{"compound": "Ti8Mg3Cd", "space_group": "C2/m", "method": "DFT-PBEsol", "G_Hill [GPa]": 42.40, "modulus of elasticity (Hill average) [GPa]": 108.5, "largest normal-mode wavenumber at the simulation cell's Brillouin-zone center [1/cm]": 337.1, "mixing enthalpy with respect to I4/mmm Ti2Mg and I4/mmm Ti2Cd [meV per atom]": -10.97, "isotropic Poisson ratio (VRH)": 0.280, "longitudinal wave velocity of the polycrystalline aggregate [km s⁻¹]": 5.644}
{"compound": "Na2SnBr4", "space_group": "Cmmm", "method": "MACE-MPA-0 (machine-learned potential)", "G_Hill [GPa]": 6.03, "modulus of elasticity (Hill average) [GPa]": 15.46, "isotropic Poisson ratio (VRH)": 0.283, "longitudinal wave velocity of the polycrystalline aggregate [km s⁻¹]": 2.406, "transverse acoustic velocity vT in polycrystalline form [km s⁻¹]": 1.324, "ΘD (elastic) [K]": 136.4}
{"compound": "Ag2HgGeSe2Te2", "space_group": "Fmm2", "method": "DFT-PBEsol", "G_Hill [GPa]": 13.73, "modulus of elasticity (Hill average) [GPa]": 37.74, "isotropic Poisson ratio (VRH)": 0.375, "longitudinal wave velocity of the polycrystalline aggregate [km s⁻¹]": 3.232, "transverse acoustic velocity vT in polycrystalline form [km s⁻¹]": 1.446, "ΘD (elastic) [K]": 158.9}
{"compound": "PtAlO4", "space_group": "Cmmm", "method": "SevenNet-l3i5 (machine-learned potential)", "G_Hill [GPa]": 88.26, "modulus of elasticity (Hill average) [GPa]": 230.6, "isotropic Poisson ratio (VRH)": 0.306, "longitudinal wave velocity of the polycrystalline aggregate [km s⁻¹]": 6.423, "transverse acoustic velocity vT in polycrystalline form [km s⁻¹]": 3.394, "ΘD (elastic) [K]": 518.6}
{"compound": "Sc3Rh2Pt", "space_group": "P4/mmm", "method": "PET-MAD-S 1.6 (machine-learned potential)", "G_Hill [GPa]": 49.01, "modulus of elasticity (Hill average) [GPa]": 130.8, "elastic stiffness c11 [GPa]": 183.8, "elastic stiffness c12 [GPa]": 102.5, "elastic stiffness c13 [GPa]": 108.2, "elastic stiffness c33 [GPa]": 176.6}
{"compound": "Ba3In4O9", "space_group": "R32", "method": "DFT-PBEsol", "G_Hill [GPa]": 42.94, "modulus of elasticity (Hill average) [GPa]": 114.6, "elastic stiffness c11 [GPa]": 194.7, "elastic stiffness c12 [GPa]": 91.27, "elastic stiffness c13 [GPa]": 61.50, "elastic stiffness c33 [GPa]": 221.7}
{"compound": "CuGa2AsSeS", "space_group": "C2221", "method": "PET-MAD-S 1.6 (machine-learned potential)", "G_Hill [GPa]": 34.12, "modulus of elasticity (Hill average) [GPa]": 87.49, "largest normal-mode wavenumber at the simulation cell's Brillouin-zone center [1/cm]": 316.0, "mixing enthalpy with respect to I-4m2 CuGa2AsSe2 and I-4m2 CuGa2AsS2 [meV per atom]": -0.587, "isotropic Poisson ratio (VRH)": 0.282, "longitudinal wave velocity of the polycrystalline aggregate [km s⁻¹]": 4.697}
{"compound": "B3P2N", "space_group": "P3m1", "method": "DFT-PBEsol", "G_Hill [GPa]": 142.6, "modulus of elasticity (Hill average) [GPa]": 345.1, "elastic stiffness c11 [GPa]": 360.0, "elastic stiffness c12 [GPa]": 142.2, "elastic stiffness c13 [GPa]": 64.84}
{"compound": "BaCaN4", "space_group": "C2", "method": "PET-OMat-S (machine-learned potential)", "G_Hill [GPa]": 19.24, "modulus of elasticity (Hill average) [GPa]": 51.22, "isotropic Poisson ratio (VRH)": 0.331, "longitudinal wave velocity of the polycrystalline aggregate [km s⁻¹]": 4.364, "transverse acoustic velocity vT in polycrystalline form [km s⁻¹]": 2.193, "ΘD (elastic) [K]": 289.7}
{"compound": "BaMgCu2", "space_group": "R-3m", "method": "PET-OMat-S (machine-learned potential)", "G_Hill [GPa]": 14.32, "modulus of elasticity (Hill average) [GPa]": 38.06, "elastic stiffness c11 [GPa]": 69.71, "elastic stiffness c12 [GPa]": 39.87, "elastic stiffness c13 [GPa]": 18.89, "elastic stiffness c33 [GPa]": 50.96}
{"compound": "CdAl5", "space_group": "P-1", "method": "MACE-MPA-0 (machine-learned potential)", "remark": "doubtful", "G_Hill [GPa]": 14.90, "modulus of elasticity (Hill average) [GPa]": 41.72, "isotropic Poisson ratio (VRH)": 0.400, "longitudinal wave velocity of the polycrystalline aggregate [km s⁻¹]": 4.792, "transverse acoustic velocity vT in polycrystalline form [km s⁻¹]": 1.959, "ΘD (elastic) [K]": 253.7}
{"compound": "MgZn7S6O2", "space_group": "P3m1", "method": "SevenNet-l3i5 (machine-learned potential)", "G_Hill [GPa]": 28.21, "modulus of elasticity (Hill average) [GPa]": 75.34, "elastic stiffness c11 [GPa]": 112.9, "elastic stiffness c12 [GPa]": 60.14, "elastic stiffness c13 [GPa]": 50.89, "elastic stiffness c33 [GPa]": 138.0}
{"compound": "Y2Rh6BC", "space_group": "Fm-3m", "method": "MACE-MPA-0 (machine-learned potential)", "G_Hill [GPa]": 75.39, "modulus of elasticity (Hill average) [GPa]": 198.4, "elastic stiffness c11 [GPa]": 292.0, "elastic stiffness c12 [GPa]": 123.1, "elastic stiffness c44 [GPa]": 69.90, "isotropic Poisson ratio (VRH)": 0.316}
{"compound": "CaLaAsSe", "space_group": "R3m", "method": "PET-OMAD-S (machine-learned potential)", "G_Hill [GPa]": 25.36, "modulus of elasticity (Hill average) [GPa]": 65.18, "elastic stiffness c11 [GPa]": 83.95, "elastic stiffness c12 [GPa]": 33.19, "elastic stiffness c13 [GPa]": 38.35, "elastic stiffness c33 [GPa]": 68.89}
{"compound": "TaWNi", "space_group": "Ima2", "method": "MACE-MPA-0 (machine-learned potential)", "G_Hill [GPa]": 74.81, "modulus of elasticity (Hill average) [GPa]": 204.8, "largest normal-mode wavenumber at the simulation cell's Brillouin-zone center [1/cm]": 251.5, "mixing enthalpy with respect to I4/mcm W2Ni and I4/mcm Ta2Ni [meV per atom]": -34.25, "isotropic Poisson ratio (VRH)": 0.369, "longitudinal wave velocity of the polycrystalline aggregate [km s⁻¹]": 4.778}
{"compound": "Sc2Cu2Zn", "space_group": "Immm", "method": "MACE-MPA-0 (machine-learned potential)", "G_Hill [GPa]": 22.69, "modulus of elasticity (Hill average) [GPa]": 62.41, "isotropic Poisson ratio (VRH)": 0.375, "longitudinal wave velocity of the polycrystalline aggregate [km s⁻¹]": 4.558, "transverse acoustic velocity vT in polycrystalline form [km s⁻¹]": 2.036, "ΘD (elastic) [K]": 265.2}
{"compound": "LiTiRhPb", "space_group": "F-43m", "method": "PET-OMAD-S+D3(BJ) (machine-learned potential)", "G_Hill [GPa]": 46.45, "modulus of elasticity (Hill average) [GPa]": 125.6, "elastic stiffness c11 [GPa]": 177.1, "elastic stiffness c12 [GPa]": 123.4, "elastic stiffness c44 [GPa]": 67.09, "isotropic Poisson ratio (VRH)": 0.352}
{"compound": "Ga5AlSb5As", "space_group": "P3m1", "method": "PET-MAD-S 1.6 (machine-learned potential)", "G_Hill [GPa]": 32.44, "modulus of elasticity (Hill average) [GPa]": 80.87, "elastic stiffness c11 [GPa]": 99.96, "elastic stiffness c12 [GPa]": 35.73, "elastic stiffness c13 [GPa]": 22.19, "elastic stiffness c33 [GPa]": 118.2}
{"compound": "Ag3Tl3Te4Se2", "space_group": "C2/m", "method": "PET-MAD-S 1.6 (machine-learned potential)", "G_Hill [GPa]": 18.40, "modulus of elasticity (Hill average) [GPa]": 48.74, "largest normal-mode wavenumber at the simulation cell's Brillouin-zone center [1/cm]": 138.0, "mixing enthalpy with respect to R-3m AgTlSe2 and R-3m AgTlTe2 [meV per atom]": 1.628, "isotropic Poisson ratio (VRH)": 0.325, "longitudinal wave velocity of the polycrystalline aggregate [km s⁻¹]": 2.922}
{"compound": "ScTaIr2", "space_group": "Cmmm", "method": "MACE-MPA-0 (machine-learned potential)", "G_Hill [GPa]": 74.18, "modulus of elasticity (Hill average) [GPa]": 199.5, "isotropic Poisson ratio (VRH)": 0.345, "longitudinal wave velocity of the polycrystalline aggregate [km s⁻¹]": 4.501, "transverse acoustic velocity vT in polycrystalline form [km s⁻¹]": 2.189, "ΘD (elastic) [K]": 288.4}
{"compound": "Ca2Ir3As", "space_group": "R-3m", "method": "SevenNet-l3i5 (machine-learned potential)", "G_Hill [GPa]": 42.12, "modulus of elasticity (Hill average) [GPa]": 112.3, "elastic stiffness c11 [GPa]": 213.1, "elastic stiffness c12 [GPa]": 106.7, "elastic stiffness c13 [GPa]": 55.58, "elastic stiffness c33 [GPa]": 171.3}
{"compound": "tricalcium tungstate (Ca3WO6)", "space_group": "C2/m", "method": "PET-MAD-S 1.6+D3(BJ) (machine-learned potential)", "G_Hill [GPa]": 56.11, "modulus of elasticity (Hill average) [GPa]": 147.5, "isotropic Poisson ratio (VRH)": 0.315, "longitudinal wave velocity of the polycrystalline aggregate [km s⁻¹]": 6.353, "transverse acoustic velocity vT in polycrystalline form [km s⁻¹]": 3.304, "ΘD (elastic) [K]": 469.1}
{"compound": "K3RbSeTe", "space_group": "R3m", "method": "DFT-PBEsol", "G_Hill [GPa]": 7.20, "modulus of elasticity (Hill average) [GPa]": 18.65, "largest normal-mode wavenumber at the simulation cell's Brillouin-zone center [1/cm]": 123.8, "mixing enthalpy with respect to R-3m Rb4SeTe and R-3m K4SeTe [meV per atom]": 0.306, "isotropic Poisson ratio (VRH)": 0.295, "longitudinal wave velocity of the polycrystalline aggregate [km s⁻¹]": 3.020}
{"compound": "CuPbSb", "space_group": "P213", "method": "MACE-MPA-0 (machine-learned potential)", "G_Hill [GPa]": 6.97, "modulus of elasticity (Hill average) [GPa]": 20.01, "elastic stiffness c11 [GPa]": 60.10, "elastic stiffness c12 [GPa]": 47.91, "elastic stiffness c44 [GPa]": 7.62, "largest normal-mode wavenumber at the simulation cell's Brillouin-zone center [1/cm]": 167.0}